1. NpSeO5 (P21/m), sheet, 2 layers: HISS (remark: doubtful: the result may owe much to the strain of another method's geometry) electron affinity 4.13 eV
2. scandium oxybromide (ScOBr) (Pmmn, no. 59), 2D sheet, number of layers: 3: HSE06+D3(BJ) electron affinity 3.28 eV
3. magnesium oxide (MgO) (P6_3mc, no. 186), (11-20) slab, d_slab = 8.1 Å: r2SCAN meta-GGA electron affinity 2.17 eV [measured: MgO (Fm-3m): electron affinity 1.2 eV]
4. BaCa2Br6(11-20) (P-31m, no. 162), d_slab = 11.0 Å: HSEsol electron affinity 2.37 eV
5. Ba2TeH2(100) (I4/mmm, no. 139), d_slab = 13.0 Å: HSE06 hybrid DFT electron affinity 1.70 eV
6. UAg2Tl2Se4 (C2/m), (010) surface, 4.2 Å film: HSE06 hybrid DFT electron affinity 3.73 eV
7. SbS2 (C2/m, no. 12), 2D sheet, number of layers: 2: r2SCAN+D3(BJ) (remark: doubtful) electron affinity 3.79 eV
8. La2SnI2 (P-3m1, no. 164), 2D sheet, number of layers: 2: HSEsol electron affinity 4.24 eV
9. magnesium indium selenide (MgIn2Se4) (I-42m, no. 121), (101) slab, d_slab = 20.7 Å: HSE12 electron affinity 4.58 eV
10. CuHg2BS4(100) (I-4, no. 82), d_slab = 5.4 Å: r2SCAN meta-GGA electron affinity 3.62 eV
11. MgSnO2 (Pmm2, no. 25), 2D sheet, 1-layer: rVV10 (remark: doubtful) electron affinity 2.42 eV
12. MgSe2(001) (C2/m, no. 12), d_slab = 9.7 Å: DFT-LDA electron affinity 4.80 eV
13. ScHfTaO6(100) (P4_2nm, no. 102), d_slab = 4.8 Å: r2SCAN meta-GGA electron affinity 3.52 eV
14. BiGaO3(010) (Pmc2_1, no. 26), d_slab = 11.8 Å: r2SCAN meta-GGA electron affinity 3.75 eV
15. O′3-type Na3SbCo2O6(010), d_slab = 13.6 Å: r2SCAN+rVV10 electron affinity 2.61 eV
16. LiTlCl4 (C2/m, no. 12), 2D sheet, 1-layer: TASK electron affinity 5.33 eV
17. cuprous oxide (Cu2O) (Cmcm, no. 63), (100) slab, d_slab = 3.7 Å: DFT (PBEsol) electron affinity 4.27 eV [measured: Cu2O (Pn-3m): electron affinity 3.1 eV (approximate value)]
18. In2Ga2Se3Te (Pm), sheet, 1 layer: vdW-DF (remark: doubtful) electron affinity 4.91 eV
19. ordered Ga0.4Al0.6P0.8As0.2(010) (Imm2, no. 44), d_slab = 5.8 Å: DFT (PBEsol) electron affinity 5.20 eV
20. barium titanate (BaTiO3) (C2/m, no. 12), (001) slab, d_slab = 6.0 Å: HISS+SOC electron affinity 1.57 eV [measured: BaTiO3 (P4mm): electron affinity 3.82 eV]
21. AgIBr2(100) (C2/m, no. 12), d_slab = 7.4 Å: sX-LDA electron affinity 5.10 eV
22. CuAsO2 (P-1), sheet, 1 layer: HSE06+D3(BJ) electron affinity 2.14 eV
23. RbTlCdSe2(010) (C2/m, no. 12), d_slab = 6.6 Å: r2SCAN meta-GGA electron affinity 2.28 eV
24. CuBiO2(010) (C2/m, no. 12), d_slab = 9.0 Å: HISS electron affinity 2.87 eV